compound; symmetry; system; method; remark; electron effective mass [mₑ]
Rh2O3(II)-type alumina; -; -; GGA-PBEsol; -; 0.36
InSb3S6; R3m, no. 160; -; PBE+D3(BJ); -; 0.23
tin(IV) fluoride (SnF4); I4/mmm, no. 139; at a pressure of 2 GPa; PBE+D3(BJ); -; 0.58
HfMgK2O4; C2/m, no. 12; uniaxial [001] strain of -2%; GGA-PBEsol; -; 0.73
HfZr2O6; I4/mmm; at 6 GPa; GGA-PBEsol; -; 0.78
Sn2CdO3; C2/m, no. 12; uniaxial [010] strain of +1.2%; r2SCAN+D3(BJ)-ATM; -; 0.48
LaScBr4Cl2; Pm; -1.5% uniaxial strain along [001]; SCAN; doubtful: the cell may not be fully relaxed; 2.22
ordered In0.2Ga0.8P; Imm2, no. 44; uniaxial [100] strain of +4.5%; GGA-PBE; -; 0.08
NiTiSi; F-43m, no. 216; -; revPBE; -; 0.93
PbSiS4; I-4; at 6 GPa; GLLB-SC; -; 0.32
GeBi2Te4; -; two-dimensional crystal, uniaxial Δa/a_0 = -1%, with a the shortest lattice vector; PW91; -; 0.13
ordered Sc0.75Al0.25N; P-43m, no. 215; uniaxial [110] strain of -1.5%; GGA-PBEsol; -; 0.50
CaIn2P2; P63/mmc; on the lattice of SrIn2P2; GGA-PBEsol; doubtful; 0.06
KRbAs2F12; P-1, no. 2; -; GGA-PBEsol; -; 0.88
Sn4Cs2Cl5Br5; Cm, no. 8; -; GGA-PBEsol; -; 0.63
K3Sb2Cl9; P321, no. 150; (0001) in-plane biaxial strain of -3%; GGA-PBEsol; -; 0.93
ordered In0.5Ga0.5N; P3m1, no. 156; -; revPBE+D3(BJ); -; 0.06
niobium pentabromide (NbBr5); I4/m, no. 87; -; PBE+rVV10L; -; 0.96
Zn8S2Se3Te3; Pm, no. 6; (001) in-plane biaxial strain of -1.5%; GLLB-SC; -; 0.13
ordered Ga0.5Al0.5N; P3m1, no. 156; (0001) in-plane biaxial strain of +2.4%; GLLB-SC; -; 0.25
HfZr2Sr3O9; P4/mmm, no. 123; -; mBJ; -; 0.62
NbBiCa2O6; Amm2, no. 38; -; r²SCAN; -; 0.82
PbSiO4; C2221, no. 20; -; GGA-PBE; -; 0.80
ordered GaP0.2As0.8; Cm, no. 8; -; TPSS; -; 0.04
ordered Mg0.2Zn0.8S; R3m, no. 160; (0001) in-plane biaxial strain of +3%; PBE+D4; -; 0.17
PbTiO4; Cmmm; +2.4% biaxial strain in the (001) plane, other dimensions held; DFT-LDA; -; 0.26
GeTi2SnO6; Fm-3m, no. 225; -; GGA-PBEsol; doubtful; 0.61
ordered WS1.25Se0.75; Pm, no. 6; +3% biaxial strain parallel to (001), zero out-of-plane strain; GFN1-xTB (tight binding); doubtful: it relaxed to a cell whose proportions differ from the given one's by over 8%; 0.58
YTaBr7Cl; P1; +1.2% biaxial strain in the (100) plane; DFT-LDA; -; 1.43
InYBa2Se5; Cmc21, no. 36; (001) in-plane biaxial strain of +1.5%; r²SCAN; -; 0.25
Al2ScLaO6; Imm2, no. 44; -; mBJ; -; 4.48
cubic perovskite YAlO3; Pm-3m; -; DFT-LDA; -; 0.44